DFT results

a Ge dangling bond (backed by three O) with added O near the interface of GeO2 on Ge(001) (at a depth of 3.6 Å in amorphous GeO2 from interface 2) was studied in HISS (remark: one site in one model; the site was built around H, so may be tight; a lower structure may be missing; the passivant also bonds to other atoms; not checked against measurements), where its E_bind of O (isolated-atom reference, positive = stable against loss of the atom), same charge +1 with and without the atom equals 5.34 eV and its energy gained on binding a free oxygen atom when the Fermi level lies at the valence band maximum of germanium equals 5.34 eV.

O added to a threefold-coordinated Si atom (bonded to three C) near the interface of SiO2 with the polar surfaces of 4H-SiC (model 3) (depth 0.7 Å in the 4H-SiC, SiO2 on Si-face (0001), interface 1) was studied in r2SCAN (remark: one site in one model; the site was built around H, so may be tight; a lower structure may be missing; not checked against measurements), where its E_bind of O (isolated-atom reference, positive = stable against loss of the atom), same charge 0 with and without the atom equals 5.02 eV, its E_bind of O (isolated-atom reference, positive = stable against loss of the atom), same charge -1 with and without the atom equals 7.09 eV, its O binding energy EB w.r.t. the free atom in the p-type limit (EF at the VBM of 4H-SiC, positive means bound) equals 3.95 eV, its binding energy relative to an isolated O atom with the Fermi level at midgap of 4H-SiC (positive = bound) equals 5.95 eV and its binding energy with respect to free atomic oxygen for a Fermi level at the 4H-SiC conduction-band edge (positive means favourable) equals 7.09 eV.